| crystal | symmetry | case | method | result |
|---|---|---|---|---|
| Al2ZnO4 spinel | - | uniaxially strained by -0.75% along [110] | DFT (LDA) | energy relative to the unstrained cell 0.532 meV/atom; uniaxial stress, positive in tension -2.267 GPa |
| Al8CdCaO14 | C2, monoclinic | uniaxially strained by +0.75% along [010] | PET-OMat-S (machine-learned potential) | energy relative to the unstrained cell 0.361 meV/atom; uniaxial stress, positive in tension 1.223 GPa |
| HgLaMg2P3 | P6_3/mmc, hexagonal | uniaxially strained by -1.2% along [11-20] | DFT (PBEsol) | energy relative to the unstrained cell 0.730 meV/atom; uniaxial stress, positive in tension -1.045 GPa |
| In4Sb3Bi | P-43m | +1.5% biaxial strain in the (001) plane | DFT (PBEsol) | energy relative to the unstrained cell 2.296 meV/atom; mean in-plane stress, positive in tension 0.734 GPa |
| Ba3B2Ti3O12 | P-62m | +1.6% biaxial strain in the (0001) plane, other dimensions held | DFT (PBEsol) | energy relative to the unstrained cell 6.751 meV/atom; mean in-plane stress, positive in tension 5.116 GPa |
| La2GaAl2Ge | P-6m2 | -0.5% biaxial strain in the (0001) plane | SevenNet-0 (machine-learned potential) | energy relative to the unstrained cell 0.435 meV/atom; mean in-plane stress, positive in tension -0.569 GPa |
| AgPtW | P4/nmm, tetragonal | (001)-plane biaxial strain: +2.4%, cell clamped out of plane | EAM (force field) | energy relative to the unstrained cell 13.52 meV/atom; mean in-plane stress, positive in tension 4.980 GPa |
| Na3HF2 | Immm, orthorhombic | uniaxially strained by +1.6% along [001], zero transverse strain | SevenNet-0 (machine-learned potential) | energy relative to the unstrained cell 0.641 meV/atom; uniaxial stress, positive in tension 0.947 GPa |
| Mg2AsP7 | P1, triclinic | biaxially strained by -1% in the (001) plane | PET-MAD-S 1.6 (machine-learned potential) | energy relative to the unstrained cell 1.392 meV/atom; mean in-plane stress, positive in tension -1.116 GPa |
| YNaO2 | P6_3/mmc, hexagonal | uniaxially strained by +2% along [11-20], zero transverse strain | DFT (PBEsol) | energy relative to the unstrained cell 3.755 meV/atom; uniaxial stress, positive in tension 4.259 GPa |
| SrHgIn2Ge | I4mm | -0.8% biaxial strain in the (110) plane | DFT (PBEsol) | energy relative to the unstrained cell 0.499 meV/atom; mean in-plane stress, positive in tension -0.445 GPa |
| Ta2CaBa3O9 | P-3m1, trigonal | applied [1-100]–[11-20] shear of +3% | BEEF-vdW | energy relative to the unstrained cell 3.215 meV/atom; shear stress 2.255 GPa |
| 2-MnP4 | P-1, triclinic | (010)-plane biaxial strain: +2%, cell clamped out of plane | DFT (LDA) | energy relative to the unstrained cell 14.65 meV/atom; mean in-plane stress, positive in tension 8.041 GPa |
| Sn2ScLiO6 | R3, rhombohedral | uniaxially strained by +2.4% along [0001], zero transverse strain | N12 | energy relative to the unstrained cell 4.046 meV/atom; uniaxial stress, positive in tension 5.300 GPa |
| Ge3Si | P-4m2 | -1.5% uniaxial strain along [001] | Tersoff (force field) | energy relative to the unstrained cell 1.727 meV/atom; uniaxial stress, positive in tension -1.671 GPa |
| TiNBr | R-3m, rhombohedral | uniaxially strained by -3% along [11-20], zero transverse strain | vdW-DF-cx | energy relative to the unstrained cell 8.458 meV/atom; uniaxial stress, positive in tension -5.697 GPa |